near-interface Si_C defect in SiO2/4H-SiC(1-100), 0.2 Å into the amorphous SiO2 from interface 1, at a site bonded to 1 O + 3 Si / HSE06 hybrid DFT (remark: one site in one model; one charge is only metastable; this method missed its lab check) / transition level above valence band of amorphous SiO2 (-1/-2): 6.15 eV / transition level below conduction band of amorphous SiO2 (-1/-2): 1.32 eV